## Ca2TiMoO6 (space group Fm-3m, No. 225)
GGA-PBE results
enthalpy of formation: -2.7 eV/atom

## ordered Pt3Sb0.5P0.5 (space group I4mm, No. 107)
PET-OMAD-S (machine-learned potential) results
enthalpy of formation: -0.1 eV/atom

## AlBNP (space group P-6m2, No. 187)
PET-OMAD-S+D3(BJ) (machine-learned potential) results
enthalpy of formation: -0.4 eV/atom

## Sc2YN3 (space group P-3m1, No. 164)
SevenNet-l3i5 (machine-learned potential) results
enthalpy of formation: -1.8 eV/atom

## Ti2TaVSi4 (space group Pmm2, No. 25)
GGA-PBE results
enthalpy of formation: -0.4 eV/atom

## Sc3B5N8 (space group C2, No. 5)
BLYP results
remark: doubtful: it includes the strain energy of another functional's geometry
enthalpy of formation: -1.4 eV/atom

## Ba2PNbO6 (space group P4/mmm, No. 123)
BLYP results
remark: doubtful: it includes the strain energy of another functional's geometry
enthalpy of formation: -2.5 eV/atom

## Na2SrSnS4 (space group I-42m, No. 121)
PET-MAD-S 1.6 (machine-learned potential) results
enthalpy of formation: -1.4 eV/atom

## Cd5Ge3H (space group I4/mcm)
PBE+D3(BJ) results
enthalpy of formation: 0.2 eV/atom

## ordered YSc1.5Al0.5N3 (space group C2/m, No. 12)
LDA results
enthalpy of formation: -2.1 eV/atom

## MnCoPt (space group P3m1, No. 156)
MACE-MPA-0 (machine-learned potential) results
remark: doubtful
enthalpy of formation: -0.1 eV/atom

## Pb4SnSe5 (space group I4/mmm)
LDA results
enthalpy of formation: -0.5 eV/atom

## ordered InHf0.5Zr0.5Si (space group P-3m1, No. 164)
LAK results
remark: doubtful: it includes the strain energy of another functional's geometry
enthalpy of formation: 0.1 eV/atom

## Al3In2N3Sb2 (space group Cm)
GGA-PBE results
enthalpy of formation: -0.1 eV/atom

## ordered ZnGa0.25Al1.75 (space group R3m, No. 160)
MACE-MPA-0 (machine-learned potential) results
enthalpy of formation: 0.1 eV/atom

## AlTaO4 (aluminum tantalate) (space group P-4m2, No. 115)
PW91 results
enthalpy of formation: -2.8 eV/atom

## LiAc4HgGe2 (space group R-3m, No. 166)
GGA-PBEsol results
enthalpy of formation: -0.4 eV/atom

## ZnSe (zinc selenide) (space group P4/nmm, No. 129)
rev-vdW-DF2 results
enthalpy of formation: -0.5 eV/atom
measured: ZnSe (F-43m): formation enthalpy -163.18 kJ/mol, or -0.8456 eV/atom

## Ni4Al2BiSb (space group Pm, No. 6)
LDA results
enthalpy of formation: -0.3 eV/atom

## Ca2TiNbO6 (space group P4/mmm, No. 123)
GGA-PBE results
enthalpy of formation: -3.0 eV/atom

## cubic zirconia (space group Fm-3m, No. 225)
GGA-PBE results
enthalpy of formation: -3.3 eV/atom
measured: ZrO2 (baddeleyite, P21/c): formation enthalpy -3.8022 eV/atom (298 K)

## HoIr2Sn2 (space group I4/mmm)
GGA-PBEsol results
enthalpy of formation: -0.4 eV/atom

## Co2Cu (space group I4/mcm, No. 140)
GGA-PBE results
remark: doubtful: it includes the strain energy of another functional's geometry
enthalpy of formation: 0.4 eV/atom

## ordered Ru2Ge0.5Sn0.5 (space group P-6m2, No. 187)
MACE-MPA-0 (machine-learned potential) results
enthalpy of formation: 0.2 eV/atom

## α-lithium gallate (space group R-3m, No. 166)
GGA-PBEsol results
enthalpy of formation: -2.1 eV/atom

## YCo3B2 (space group P6/mmm)
LDA results
remark: doubtful: it includes the strain energy of another functional's geometry
enthalpy of formation: -0.6 eV/atom

## Zn3S2Se (space group P3m1)
PET-OMAD-S (machine-learned potential) results
enthalpy of formation: -0.8 eV/atom

## NbIr (space group Pmma, No. 51)
r²SCAN results
enthalpy of formation: -0.6 eV/atom

## CoTi2P2Cl2 (space group Cm, No. 8)
GGA-PBE results
enthalpy of formation: -0.9 eV/atom

## TaSiGe2 (space group P-4m2, No. 115)
GGA-PBEsol results
enthalpy of formation: 0.7 eV/atom

## PdSb (space group F-43m)
PET-OMat-S (machine-learned potential) results
enthalpy of formation: -0.1 eV/atom

## Zr3TaSe8 (space group P2/m, No. 10)
rev-vdW-DF2 results
remark: doubtful: it includes the strain energy of another functional's geometry
enthalpy of formation: -1.2 eV/atom